Simulation summary

crystal, space group, case, method, remark, result
CoPd₂Cs₂S₄, No. 69, -, r2SCAN0, -, magnetic moment per atom 0.11 Bohr magnetons per atom
Ga₂InBAs₄, No. 8, -, PBEsol, -, arithmetic mean of the Voigt and Reuss shear moduli 42.33 GPa; VRH Young's modulus 106.4 GPa; VRH Poisson's ratio 0.257; Vickers hardness (empirical model) 6.391 GPa; polycrystalline longitudinal sound velocity 4.861 km/s; S-wave velocity of the polycrystalline material 2.781 km/s
Pt₅MgP, No. 123, -, r2SCAN+rVV10, -, mean atomic volume 15.1 Å³ per atom
Al₄Re₃MnY₂C₂, No. 69, on the lattice of Y2MnFe3Al4C2, rMS-RPBEl, -, magnetic moment per atom 0.12 Bohr magnetons per atom
TaCu₃Se₃Te, No. 160, -, r2SCAN+D3(BJ), -, "average high-frequency dielectric constant 7.044; n_avg (long-wavelength limit, mean over directions) 2.654"
In₂TeS₄, No. 12, -2.25% biaxial strain in the (001) plane, MACE-MPA-0+D3(BJ) (machine-learned potential), -, E(ε) − E(0) 4.664 meV/atom; ⟨σ_∥⟩ (tension positive) -1.277 GPa
In₂Cu₄CaBa, No. 25, -, SevenNet-l3i5 (machine-learned potential), -, "arithmetic mean of the Voigt and Reuss shear moduli 10.80 GPa; VRH Young's modulus 29.89 GPa; ω_max(Γ) of the simulation cell 179.1 cm^-1; E_mix (ref. CaCu₂In and BaCu₂In, both Pmma) 23.42 meV/atom; VRH Poisson's ratio 0.384; polycrystalline longitudinal sound velocity 3.022 km/s"
Tl₂Te₅, No. 87, -, HSE06, -, computed bandgap energy 0.72 eV
SnCdAgCuS₄, No. 82, -, r2SCAN, -, m_h* (harmonic average over directions) 0.239 m_0
AgPt, No. 194, -, HISS, -, N(E) within ~0.2 eV of E_F 0.298 states/eV per atom; avg. Fermi velocity v_F 11.30 10⁵ m/s
AgHS, Aem2, -, HSE06+D3, -, lowest Γ-point phonon frequency excluding acoustic modes (imaginary reported as negative) 50.35 cm^-1
GaLiSe₂, No. 156, -, PBEsol, -, bulk modulus K 35 GPa
InCuSTe, No. 24, -, r2SCAN, -, formation energy per atom -0.46 eV per atom
SiCl4, I-42m, -, rVV10, -, computed minimum direct band gap 5.436 eV
LaSbO₄, No. 88, -, rMS-RPBEl, -, computed minimum direct band gap 2.973 eV
Hf₄O, No. 221, -, r2SCAN, -, mean atomic volume 18.2 Å³ per atom
Sc₂SSe₂, No. 71, -, mBJ, -, computed minimum direct band gap 1.622 eV
Mg2C, Fm-3m, -, HSE06, -, computed bandgap energy 1.40 eV
Li2ScTlS2Se2, P1, -0.75% uniaxial strain along [010], HSE06, -, lattice constant a 5.894 angstrom; cell length b 5.837 angstrom; cell parameter along the c axis 7.128 angstrom; volumetric mass density 4.036 g cm⁻³; mean nearest-neighbour distance 2.490 angstrom; minimum first-shell distance around Tl 2.553 angstrom
Ag₂CaGe₂, No. 139, +1% uniaxial strain along [110], HSE06, -, lowest Γ-point phonon frequency excluding acoustic modes (imaginary reported as negative) 62.72 cm^-1
LaCuO3, R-3c, -1.2% uniaxial strain along [0001], AM05, -, computed bandgap energy 0.00 eV
Al₄InSbAs₄, No. 160, +1% biaxial strain in the (11-20) plane, HSE06, -, computed minimum direct band gap 1.170 eV; E(ε) − E(0) 2.197 meV/atom; ⟨σ_∥⟩ (tension positive) 1.382 GPa
Ti2NbAl5, I4/mmm, -, PBEsol, without LO-TO splitting, maximum zone-center phonon frequency (no LO-TO splitting) 340 cm^-1
Zn₂Rb₂OSe₂, No. 12, -1% uniaxial strain along [100], LDA, -, mean atomic volume 22.4 Å³ per atom
Hg₄MgS₄Se, No. 160, +1.6% biaxial strain in the (0001) plane, CHGNet 0.3.0 (machine-learned potential), -, mean atomic volume 27.3 Å³ per atom
MgAgAuY, No. 216, -, r2SCAN, -, volumetric mass density 8.380 g cm⁻³; mean nearest-neighbour distance 2.996 angstrom; lattice constant a 6.920 angstrom; average distance from the Mg site to its 8 nearest neighbors 2.996 angstrom
AlInO₃, No. 161, -, PBEsol, without LO-TO splitting, maximum zone-center phonon frequency (no LO-TO splitting) 675 cm^-1
Sn₄SrSe₅, No. 71, -1% uniaxial strain along [010], HISS, -, computed bandgap energy 0.54 eV
MnCd₂I₅Cl, No. 8, -3% uniaxial strain along [100], r2SCAN+rVV10, -, magnetic moment per atom 0.56 Bohr magnetons per atom
CdAuLaGe₂, No. 119, -, r2SCAN-L, -, N(E) within ~0.2 eV of E_F 0.486 states/eV per atom
BaHgSn, P-6m2, -, WC, -, computed bandgap energy 0.00 eV
Bi₂Ba₅O₂, No. 123, -, HISS+SOC, -, computed bandgap energy 0.26 eV